Calculated properties

At the PBEsol level, Rb2NaNbO4 (I-42m) shows a bulk modulus of 34 GPa.
According to r²SCAN+D3(BJ), trigonal Zr3S2Se2Te2 (P3m1) (P3m1-ordered, unlike-pair fraction 21%) has an a of 3.722 Å, a lattice constant c of 20.32 Å, a ρ of 5.117 g/cc and a mean NN distance of 2.695 Å.
At the MACE-MPA-0 (machine-learned potential) level, orthorhombic Ta3CoPd2Ge3 (Amm2) (remark: without LO-TO splitting) shows a highest-frequency Γ mode without LO–TO splitting of 277 cm-1.
According to r2SCAN, rhombohedral Mg2YTaO6 (R3) has an average electron effective mass of 1.82 m_0.
According to HSE06, hexagonal NpCl3 (P63/m) (ε_[0001] = +0.5%, uniaxial) has a maximum site-projected spin moment of 3.948 Bohr magnetons.
According to mBEEF, cubic Ba2AlNbO6 (Fm-3m) (-1% equibiaxial strain in (111)) has a calculated lowest direct band-gap energy E_dir of 3.580 eV.
At the SevenNet-0 (machine-learned potential) level, orthorhombic Ti2Ta3Hf3 (Immm) shows a formation energy from the elements of 0.07 eV/atom.
At the PBEsol level, tetragonal Ag2CuPS4 (I-42m) shows an average electron effective mass of 0.19 m_0.
According to TASK, orthorhombic Ga2SeTe2 (Imm2) (ε_[100] = +0.75%, uniaxial) (remark: doubtful) has an average electron effective mass of 0.36 m_0.
At the LDA level, NbCu2 (Immm) shows an atomic volume of 13.0 Å³ per atom.
At the MS-B86bl level, cubic PdAu4Ag (F-43m) (remark: doubtful: it includes the strain energy of another functional's geometry) shows a formation energy from the elements of 0.11 eV/atom.
At the r2SCAN level, monoclinic CsKIn2O2 (Cm) shows a formation energy from the elements of -1.25 eV/atom.